When the reaction SiC* → C* + Si* on Si-terminated TaSi2(10-12) is calculated with r²SCAN+rVV10//rev-vdW-DF2 (remark: not checked against measurements; the surface itself rearranges), the reaction energy at infinite separation of the adsorbed species is 1.06 eV.
We ran DFT (PBEsol) on perovskite SrZrO3 ((001) film at -3% biaxial strain, space group P21/m, pseudocubic axes a ≤ b, single domain at 0 K and fixed strain) (remark: not checked against measurements) and found that its mean static relative permittivity is 39.6, its static dielectric constant ε_s normal to the film plane is 61.7, its static ε_r (E ∥ a) is 27.5, its static dielectric constant along b is 29.4 and its static k value in the c direction is 61.8.
We ran optB86b-vdW on R-stacked bilayer WS2 sliding from the AbA BcB to the AbA CaC configuration (vertical pressure P_z = 8 GPa, site labels in bottom-up order, uppercase anions) (remark: not checked against measurements; sensitive to the choice of valence shells) and found that its barrier height along the sliding path is 58.22 meV per unit cell, its energy barrier per unit area for interlayer sliding is 6.697 meV/Å^2 and its maximum interfacial shear stress between the sliding layers is 1831 MPa.
When the reaction Ir(cyclo[CCH2CH2CHCHCH2CH2CH])(Cp)* → Ir(Cp)* + cyclo[CCH2CH2CHCHCH2CH2CH]* on Ir(111) is calculated with optB88-vdW//rev-vdW-DF2 (remark: the same calculation in rev-vdW-DF2 missed its lab check; no saddle was found on the path), the E_a along the proposed path (from the adsorbed reactant) is 1.34 eV.
When a Zn atom (bonded to 4 O; 3.19 Å from the defect) at an O vacancy holding one H (charge -1; as H on metal; the missing O was bonded to 2 In and 1 Ga; nearest metals In at 1.9 Å, Ga at 2.1 Å, In at 2.3 Å, Zn at 2.7 Å and Zn at 3.2 Å) in amorphous In-Ga-Zn oxide (In:Ga:Zn = 2:1:1) is calculated with r2SCAN meta-GGA (remark: not checked against measurements; a learned potential made the glass; it may ionize in a larger cell; metals trap two of the electrons, and in HSE06 such forms are almost never as stable as charge +1; without the cell's charged background, about 0.2 eV higher per unit of positive charge; with the core hole its sign may differ), the Zn 1s binding energy shift in the initial-state approximation, relative to the Zn mean in the pristine film is -0.38 eV and the change in the atom's initial-state Zn 1s binding energy on introducing the defect is -0.05 eV.
When interstitial molecular N2 in amorphous In-Ga-Zn-O with In:Ga:Zn of 4:1:1 (site next to a void, relaxing at q = 0 to an N2 molecule with no N–metal bonds, Fermi level at the CBM, referenced to gas-phase N2) is calculated with HSE06 (relaxed in HSE06) (remark: a learned potential made the glass; not checked against measurements; without dispersion; one site in one model), the defect formation energy E^f[X^q] for q = 0 is 1.46 eV.
When polar orthorhombic Hf0.5Zr0.5O2 (space group 29) with cation-site La at 12.5% and compensating O vacancies on 3.12% of the O sublattice ((111) film, 0% biaxial strain, one Hf14Zr14La4O62 SQS) is calculated with DFT (PBEsol) (remark: not checked against measurements), the ⟨ε^S⟩, static relative permittivity is 28.4, the out-of-plane static relative permittivity of the film, strain-clamped is 27.5, the mean electronic dielectric constant is 5.22, the clamped static relative permittivity along a (long axis) is 24.4, the clamped static relative permittivity along b is 28.2 and the static dielectric tensor component ε_33 at fixed strain, with 3 along the polar axis c is 32.6.
When phosphorus replacing aluminum (PAl) in w-AlN (q = +2, defect density 1×10²⁰ cm⁻³, without phonon-carrier scattering) is calculated with HSE06 (partly with r²SCAN force constants) + T-matrix and Boltzmann transport (remark: the same calculation in r2SCAN missed its lab check on dopants that give free carriers), the average mass-only phonon-defect scattering rate at 2 THz is 0.0026 ns⁻¹, the average mass-only phonon-defect scattering rate at 3 THz is 0.014 ns⁻¹, the average mass-only phonon-defect scattering rate at 4 THz is 0.049 ns⁻¹, the average mass-only phonon-defect scattering rate at 6 THz is 0.38 ns⁻¹, the average mass-only phonon-defect scattering rate at 8 THz is 2.4 ns⁻¹ and the average mass-only phonon-defect scattering rate at 12 THz is 2.9 ns⁻¹.
When an isolated pair of neutral As and Rb atoms (lowest electronic state found, head-on collision, by centre-of-mass energy) is calculated with scalar-relativistic Hartree-Fock (remark: not checked against measurements), the closest-approach distance at 1 eV is 2.540 angstrom, the closest-approach distance at 3 eV is 2.253 angstrom, the closest-approach distance at 10 eV is 1.781 angstrom, the closest-approach distance at 30 eV is 1.446 angstrom, the closest-approach distance at 100 eV is 1.121 angstrom and the closest-approach distance at 300 eV is 0.847 angstrom.
We ran r²SCAN on r²SCAN+rVV10 geometries on an Al atom (in AlCl2; bonded to 2 Cl, and to 3 Ru of the surface) of reacted AlCl3 (split into AlCl2 (on Ru) and Cl (on Ru)) on clean Ru(0001) (coverage 0.99 × 10¹⁴ cm⁻²) (remark: other products may be lower) and found that its Al Bader charge (ground state) is 2.01 e, its Bader charge on Al in the core-hole state, including the charge of the hole is 1.25 e and its Bader electron gain ΔN of the adsorbate in response to core ionization (overestimates the transferred charge) is 1.58.
We ran HSE06 on r²SCAN geometries on ZnO (space group P63mc) doped with 2.6×10²¹ cm⁻³ H (6.25% of the O sublattice) (ordered doping, neutral 3m-symmetry centers, lattice parameters constrained to undoped r2SCAN values, excluding spin-orbit coupling) (remark: this method missed its lab check; another form is close in energy, and other methods may prefer it; the Fermi level is uncertain) and found that its height of the Fermi level above the valence band top is 3.934 eV and its optical band gap widening is 1.658 eV.
We ran r2SCAN meta-GGA on lanthanum replacing hafnium (LaHf) in ordered Hf0.5Zr0.5O2 (P2_1) (ordered phase of the alloy) and found that its d_min(La–O), q = +1 is 2.30 angstrom and its off-center displacement of La (charge state +1) is 0.25 angstrom.
We ran RPBE on a Ga dangling bond (two As and one O neighbours) near the interface of Al2O3 on Ga-terminated GaAs(001) (0.5 Å into the GaAs from interface 2, the lower cation-terminated (001) face of GaAs against Al2O3, total charge 0, reaction: Ga• + H2O → Ga-OH + H) (remark: one path at one site in one model; the released atom ends up bonded, not free; the products have a lower arrangement; not checked against measurements) and found that its activation energy for the reverse reaction, E_a,r is 0.30 eV.
When an N dangling bond (backed by two Si) near the interface of nitrided SiO2 on Si0.75Ge0.25(110) strained to Si (0.3 Å into the amorphous SiO2 from interface 2, total charge 0, reaction: N• + H2 → N-H + H) is calculated with r2SCAN meta-GGA (remark: one path at one site in one model; the released atom ends up bonded, not free; the reactants have a lower arrangement; not checked against measurements), the energy barrier from the initial state to the transition state is 0.61 eV and the reaction energy (negative = exothermic) is -0.89 eV.
We ran ωB97M-V/SMD//B3LYP-D4 on the fourth transition state in the aqueous cleavage of the Ge-N bond of Ge(OH)3-NH2 (a cluster model of the oxidised surface of a nitride of Ge) by OH⁻ (3 further explicit waters, etchant at 1 mol/L, associative path; at this point: Ge-N breaks) and found that its WBI(Ge–N_leaving) is 0.21, its IAO-derived charge of the germanium center is 1.67 e and its IAO atomic charge on the departing N atom is -0.81 e.
We ran r²SCAN+rVV10 on the etch step (*CH2)(*O)2SiF + HF(g) → (*CH2)(*O)SiF2 + *OH (HF breaking the Si-O back bond; CH2 in place of one of the site's O neighbours) on α-cristobalite SiO2(101) with 4.9 single silanols per nm² (1.63 nm² cell) (remark: this method missed its lab check on barriers) and found that its activation barrier relative to the adsorbed reactants is 1.64 eV, its transition-state energy relative to the separated reactants is 0.91 eV and its ΔE‡_rev is 0.82 eV.
We ran HSE06 hybrid DFT on O vacancy (V_O) in an MIM stack of amorphous Al2O3 with Mo(110) electrodes (N = 8.9×10¹³ cm⁻², 1.1 Å from the electrode's outermost plane at interface 1, site with 1 Al and 3 Mo bonds) (remark: one site in one model) and found that its Bader electrons gained by the electrode from the defect is 1.14.
We ran rev-vdW-DF2 on the reaction Al(CH3CH(CH2)CH3)(EtCp)* → Al(EtCp)* + CH3CH(CH2)CH3* on Al/Co-terminated CoAl(110) (remark: this method missed its lab check; the program warned about an electronic state) and found that its reaction barrier measured from the adsorbed reactant is 0.90 eV.
We ran r²SCAN-D4//ωB97X-D3(BJ) on ion-pair production in the gas phase (e + CoI(CO)3 → Co(CO)3⁺ + I⁻ + e) (remark: not checked against measurements; a ground state's spin is unsure) and found that its thermodynamic energy threshold E_thr at 0 K is 7.09 eV.
When solid Zr(C14H25N2)2(NMe2)2 (C14H25N2 has SMILES CC(=NC1CCCCC1)[N-]C1CCCCC1) (molecular crystal, space group P21/c, 4 formula units per primitive cell) is calculated with rev-vdW-DF2 (remark: this method missed its lab check on differences between like compounds; this functional's sublimation energies depend on the pseudopotentials), the magnitude of the static lattice energy (vibrations neglected) is 182.8 kJ/mol, the enthalpy of sublimation at 298 K, estimated as the static sublimation energy minus 2RT is 177.8 kJ/mol, the rigid-molecule static sublimation energy (in-crystal molecular geometry) is 191.9 kJ/mol and the single-molecule energy change on optimisation in vacuo from the solid-state geometry is -9.2 kJ/mol.
We ran DD-r²SCAN on silicon replacing indium (SiIn) in bixbyite In2O3 (lowest-energy configuration for each charge state) (remark: not checked against measurements) and found that its relaxation volume of the defect with charge +1, electron chemical potential at the VBM is -15.5 Å3, its ΔV_rel (q = +1, E_F = E_C) is -9.8 Å3, its strain derivative of the defect formation energy, dE_f/dε, for biaxial tension in the (001) plane, q = +1, E_F at the VBM is 178 meV/%, its strain derivative of the defect formation energy for uniaxial stress along [110] (tensile strain positive), charge state +1, E_F at the VBM, minimum over defect orientations is 40 meV/% and its formation energy change per unit tensile strain under [110] uniaxial stress, highest value over orientations, q = +1, E_F at the valence band maximum is 83 meV/%.
We ran ωB97M-V//ωB97X-D3(BJ) on the gas-phase reaction CoCl(CO)3⁻ → Co(CO)3⁻ + Cl (remark: not checked against measurements; far from the other functionals; the double hybrid and the other functionals disagree) and found that its dissociation energy at 0 K is 4.04 eV.
When the gas-phase ion-pair formation e⁻ + nPr → C2H4⁺ + CH3⁻ + e⁻ (parent molecule: propyl radical) is calculated with ωB97M-V//ωB97X-D3(BJ) (remark: not checked against measurements), the thermodynamic energy threshold E_thr at 0 K is 11.20 eV.
We ran CCSD(T)//PBE0-D3(BJ) on the gas-phase reaction SiCl3OCH(CH2N(CH3)2)(CH3) → CH3N(CH2)CH3 + SiCl3OCHCH3 (remark: not checked against measurements) and found that its enthalpy of reaction at 298 K is 346.4 kJ/mol.